{"formula": "ordered Mg0.5Hg0.5Te", "sg": "I-42d, #122", "xc": "DFT-HSE06", "net spin moment [μ_B/atom]": 0.00}
{"formula": "chalcopyrite MgGeAs2", "case": "bands: hse06, direction: fastest, kelvin: 300, field: 100, length: 50, deformation: 0.5", "xc": "ensemble Monte Carlo (on r²SCAN's valleys corrected by HSE06, with an input set by hand)", "remark": "with an input chosen by hand", "average electron velocity over the first 50 nm at 100 kV/cm [10⁷ cm/s]": 2.37, "electron drift mobility in the field direction from Monte Carlo simulation [cm²/(V s)]": 4100}